Computed values

monoclinic HfO2 [No. 14], Ru_i center, charge -1, spin 1/2, about C1 symmetry, nucleus: Ru with 4 O at 2.04 to 2.28 Å and 5 Hf at 2.59 to 2.76 Å, part of the defect and with the most spin
functional: DD-PBE0 on HSE06 geometries
remark: not checked against measurements; this charge is never the stable one
e²Qq/h for ¹⁰¹Ru: 206 MHz